Simulation summary

## V_O defect in the interface region of a-Al2O3 on a-SiO2, 4.1 Å from interface 2 in a-Al2O3, coordinated by 3 Al
HISS results
remark: one site in one model; shallow levels aren't counted; includes a wider rearrangement of the stack; a lower structure may be missing
stable charge with the Fermi level at the VBM of amorphous Al2O3: 2 e
stable charge with the Fermi level at the CBM of amorphous Al2O3: 0.00 e